Computed values

RhSn2 in I4/mcm, Li_{Sn}, 1 out of 16 | r2SCAN (remark: doubtful) | energy of substitution: -0.31 eV
In5GaP4Sb2 in Pm, Al_{In} (site 1 of 5), 1 out of 10 | PET-OMat-S (machine-learned potential) | energy of substitution: -0.50 eV
NaGaO2 in I-42d, Mg_{Na}, 1 out of 8 | r2SCAN | energy of substitution: 0.53 eV
ZrTiPt2Si2 in Pmc21, Zn_{Pt} (next to 2 Pt, 4 Si, 4 Ti and 2 Zr), 1 out of 8 | OFR2 (remark: doubtful: it includes the strain energy of another functional's geometry) | energy of substitution: 2.02 eV
La6Pd13Zn4 in Im-3m, In_{Pd} (6-fold site), 1 out of 26 | r2SCAN | energy of substitution: 1.51 eV
CoNi3GeSi3 in Pmm2, Ag substituting for Ni (10-fold site), 1 in 12 | r2SCAN | energy of substitution: 2.30 eV
CaScNi2Al4 in Amm2, Na substituting for Ca, 1 in 4 | HSE06 | energy of substitution: 1.22 eV
NbPd2Al in P4/mmm, Si_{Al}, 1 out of 8 | PBEsol | energy of substitution: 0.69 eV
Rh7Al in Fm-3m, Au_{Rh} (next to 2 Al and 10 Rh), 1 out of 28 | PET-OMat-S (machine-learned potential) | energy of substitution: 0.55 eV
Cs3FeBr5 in I4/mcm, Te_{Br} (next to 1 Fe), 1 out of 20 | r2SCAN+rVV10 | energy of substitution: 2.05 eV
Ca2Pt3Cu in R-3m, Co_{Cu}, 1 out of 4 | optB88-vdW (remark: doubtful: it includes the strain energy of another functional's geometry) | energy of substitution: 0.47 eV
IrPtSi in F-43m, Ge substituting for Si, 1 in 8 | HSE06 | energy of substitution: 1.32 eV